Simulation summary

* TiPt₈Cu₂ in C2/m, #12: DFT (r2SCAN) 3d orbital population per Ti atom (occupied states) 2.7, occupied Ti 3d band centre relative to EF -3.11 eV, 5d orbital population per Pt atom (occupied states) 9.0, occupied Pt 5d band centre relative to EF -3.56 eV, 3d orbital population per Cu atom (occupied states) 9.7, occupied Cu 3d band centre relative to EF -2.46 eV
* Ba3Fe2TiO9 in P-3m1: r²SCAN+U 5p orbital population per Ba atom (occupied states) 5.9, occupied Ba 5p band centre relative to EF -9.87 eV, 3d orbital population per Fe atom (occupied states) 5.7, occupied Fe 3d band centre relative to EF -5.73 eV, 3d orbital population per Ti atom (occupied states) 2.0, occupied Ti 3d band centre relative to EF -2.88 eV
* LaTiAsO₂ in Cmcm, #63: DFT (r2SCAN) 4s orbital population per As atom (occupied states) 1.6, occupied As 4s band centre relative to EF -10.69 eV, 4p orbital population per As atom (occupied states) 3.8, occupied As 4p band centre relative to EF -2.46 eV, 2p orbital population per O atom (occupied states) 4.8, occupied O 2p band centre relative to EF -3.97 eV
* SrRhV₂O₈ in P3̄m1, #164: DFT (r2SCAN) 4d orbital population per Rh atom (occupied states) 6.8, occupied Rh 4d band centre relative to EF -3.48 eV, 3d orbital population per V atom (occupied states) 3.0, occupied V 3d band centre relative to EF -3.79 eV, 2p orbital population per O atom (occupied states) 4.8, occupied O 2p band centre relative to EF -3.05 eV
* LaTa₃O₉ in C2/m, #12: DFT (r2SCAN) 2p orbital population per O atom (occupied states) 4.9, oxygen 2p band centre (filled states only, valence band top at zero) -2.45 eV
* Heusler ScPd₂Ga: DFT (r2SCAN) 3d orbital population per Sc atom (occupied states) 1.7, occupied Sc 3d band centre relative to EF -2.79 eV, 4d orbital population per Pd atom (occupied states) 9.3, occupied Pd 4d band centre relative to EF -3.58 eV, 4s orbital population per Ga atom (occupied states) 1.2, occupied Ga 4s band centre relative to EF -6.92 eV
* Mg₂FeTeO₆ in P1, #1: r²SCAN+U 3d orbital population per Fe atom (occupied states) 6.2, iron 3d band centre (filled states only, valence band top at zero) -3.35 eV, 5s orbital population per Te atom (occupied states) 0.7, tellurium 5s band centre (filled states only, valence band top at zero) -10.99 eV, 5p orbital population per Te atom (occupied states) 1.2, tellurium 5p band centre (filled states only, valence band top at zero) -7.02 eV
* V₄Ga₃ in I4/mmm, #139: DFT (r2SCAN) 3d orbital population per V atom (occupied states) 3.9, occupied V 3d band centre relative to EF -1.23 eV, 4s orbital population per Ga atom (occupied states) 1.1, occupied Ga 4s band centre relative to EF -6.42 eV, 4p orbital population per Ga atom (occupied states) 2.3, occupied Ga 4p band centre relative to EF -3.13 eV